DFT results

Formula, Functional, Result
cyclic adsorbate cyclo[C(CHCH)CHCHCHCH] on a Mo(110) slab, rev-vdW-DF2, "shortest C-Mo distance (adsorbate C, surface Mo) 2.21 Å; longest intra-adsorbate C-C bond length 1.51 Å"
CH3C(CH2)CH2 adsorbed on Si-terminated Mo3Si(110), rev-vdW-DF2, "shortest C-Mo distance (adsorbate C, surface Mo) 2.59 Å; shortest C-Si distance (adsorbate C, surface Si) 1.95 Å; longest intra-adsorbate C-C bond length 1.50 Å"
"Mo2N(001) slab (β phase, Mo/N termination) with CO adsorbed", rev-vdW-DF2, "shortest C-Mo distance (adsorbate C, surface Mo) 2.18 Å; shortest O-Mo distance (adsorbate O, surface Mo) 2.35 Å; C-O bond length of the adsorbed species 1.28 Å"